DFT results

Crystal & Space group & System & Theory & Calculated VBM–CBM gap [eV] & measured \\
\hline
orthorhombic magnesium zinc oxide (Mg2Zn3O5) & Imm2 & +1% biaxial strain in the (001) plane, other dimensions held & HSE06@PBE & 3.17 & Zn0.6Mg0.4O (alloy, wurtzite, P63mc): optical gap = 4.35 eV (film, 298 K, approximate, excitonic absorption edge, barrier layers, optical transmittance) \\
hexagonal tantalum carbide (TaC) & P63/mmc & started as NiAs type & r2SCAN+rVV10 & 0.00 & - \\
monoclinic SnSiO4 & P21 & at 7.5 GPa & PBE+D3(BJ) & 2.50 & - \\
monoclinic intermetallic Au2PdInSn4 & P2/m & - & rev-vdW-DF2 & 0.00 & - \\